formula & symmetry & case & method & remark & result \\
\hline
SrScO(BO$_3$) & Pnma, No. 62 & T = 600 K & DFT-r2SCAN & - & lattice thermal conductivity 2.8 W/(m K); isotopically pure lattice thermal conductivity 2.9 W/(m K); lattice thermal conductivity in 100 nm grains 2.5 W/(m K); lattice thermal diffusivity 0.96 mm²/s; isochoric heat capacity 2.91 MJ/(m³ K); heat capacity weighted anharmonic linewidth percent of frequency 4.5 \\
strontium calcium antimonide (SrCa$_2$Sb$_2$) & P-3m1, No. 164 & T = 600 K & r2SCAN+rVV10 & - & lattice thermal conductivity (a) 1.4 W/(m K); lattice thermal conductivity (b) 1.4 W/(m K); lattice thermal conductivity (c) 1.6 W/(m K) \\
Zn2Sn2As3N & C2 & at 300 K & DFT-r2SCAN & - & lattice thermal conductivity 9.7 W/(m K); isotopically pure lattice thermal conductivity 9.9 W/(m K); lattice thermal conductivity in 100 nm grains 4.5 W/(m K); lattice thermal diffusivity 5.6 mm²/s; isochoric heat capacity 1.74 MJ/(m³ K); heat capacity weighted anharmonic linewidth percent of frequency 0.80 \\
YAgTeSe & Cmm2, No. 35 & T = 300 K & r2SCAN+rVV10 & - & lattice thermal conductivity (a) 1.0 W/(m K); lattice thermal conductivity (b) 0.95 W/(m K); lattice thermal conductivity (c) 0.90 W/(m K) \\
Sc$_3$AsTe$_3$ & P2$_1$/m, No. 11 & T = 600 K & r2SCAN+rVV10 & - & lattice thermal conductivity (a) 1.7 W/(m K); lattice thermal conductivity (b) 3.2 W/(m K); lattice thermal conductivity (c) 1.7 W/(m K) \\
Ba$_2$Fe(BO$_3$)$_2$ & P-1, No. 2 & T = 300 K & r2SCAN+U & - & lattice thermal conductivity 2.3 W/(m K); isotopically pure lattice thermal conductivity 2.3 W/(m K); lattice thermal conductivity in 100 nm grains 1.9 W/(m K); lattice thermal diffusivity 1.0 mm²/s; isochoric heat capacity 2.27 MJ/(m³ K); heat capacity weighted anharmonic linewidth percent of frequency 3.6 \\
gallium aluminum oxide (GaAlO$_2$) & R-3m, No. 166 & T = 600 K & DFT-r2SCAN & These force constants put the top of the spectrum at 736 cm⁻¹, where frozen waves give 822, so the fit is doubtful & lattice thermal conductivity 16 W/(m K); isotopically pure lattice thermal conductivity 16 W/(m K); lattice thermal conductivity in 100 nm grains 12 W/(m K); lattice thermal diffusivity 4.5 mm²/s; isochoric heat capacity 3.66 MJ/(m³ K); heat capacity weighted anharmonic linewidth percent of frequency 2.7 \\
rhombohedral ErOF & - & T = 300 K & DFT-r2SCAN & - & lattice thermal conductivity 6.5 W/(m K); isotopically pure lattice thermal conductivity 6.5 W/(m K); lattice thermal conductivity in 100 nm grains 4.6 W/(m K); lattice thermal diffusivity 2.4 mm²/s; isochoric heat capacity 2.72 MJ/(m³ K); heat capacity weighted anharmonic linewidth percent of frequency 3.0 \\
BaMnRhO6 & P312 & at 300 K & DFT-r2SCAN & - & lattice thermal conductivity 5.3 W/(m K); isotopically pure lattice thermal conductivity 5.3 W/(m K); lattice thermal conductivity in 100 nm grains 4.3 W/(m K); lattice thermal diffusivity 2.4 mm²/s; isochoric heat capacity 2.22 MJ/(m³ K); heat capacity weighted anharmonic linewidth percent of frequency 1.4 \\
platinum tin sulfide (PtSn$_3$S$_8$) & R-3m, No. 166 & T = 300 K & r2SCAN+rVV10 & - & lattice thermal conductivity 14 W/(m K); isotopically pure lattice thermal conductivity 14 W/(m K); lattice thermal conductivity in 100 nm grains 7.0 W/(m K); lattice thermal diffusivity 8.5 mm²/s; isochoric heat capacity 1.65 MJ/(m³ K); heat capacity weighted anharmonic linewidth percent of frequency 1.2 \\
Sc$_4$Te$_5$S & C2/m, No. 12 & T = 300 K & r2SCAN+rVV10 & metallic, and in good metals electrons carry most of the heat; the lattice part leaves out scattering by electrons, so may be too high & lattice thermal conductivity 2.5 W/(m K); isotopically pure lattice thermal conductivity 2.5 W/(m K); lattice thermal conductivity in 100 nm grains 1.7 W/(m K); lattice thermal diffusivity 1.7 mm²/s; isochoric heat capacity 1.43 MJ/(m³ K); heat capacity weighted anharmonic linewidth percent of frequency 2.3 \\
beta-TeI & - & T = 300 K & r2SCAN+rVV10 & - & lattice thermal conductivity (a) 0.42 W/(m K); lattice thermal conductivity (b) 1.9 W/(m K); lattice thermal conductivity (c) 0.38 W/(m K) \\
La6WO12 & R-3 & at 300 K & DFT-r2SCAN & - & lattice thermal conductivity 3.5 W/(m K); isotopically pure lattice thermal conductivity 3.5 W/(m K); lattice thermal conductivity in 100 nm grains 2.5 W/(m K); lattice thermal diffusivity 1.6 mm²/s; isochoric heat capacity 2.15 MJ/(m³ K); heat capacity weighted anharmonic linewidth percent of frequency 2.8 \\
LaSF & P6$_3$/mmc, No. 194 & T = 300 K & DFT-r2SCAN & - & lattice thermal conductivity (a) 4.5 W/(m K); lattice thermal conductivity (b) 4.5 W/(m K); lattice thermal conductivity (c) 3.4 W/(m K) \\
NiPtHfO6 & P42nm & at 600 K & r2SCAN+U & - & lattice thermal conductivity (a) 3.3 W/(m K); lattice thermal conductivity (b) 3.3 W/(m K); lattice thermal conductivity (c) 3.0 W/(m K) \\
Zn$_5$TeSe$_4$ & I-4m2, No. 119 & T = 300 K & DFT-r2SCAN & - & lattice thermal conductivity (a) 13 W/(m K); lattice thermal conductivity (b) 13 W/(m K); lattice thermal conductivity (c) 8.6 W/(m K) \\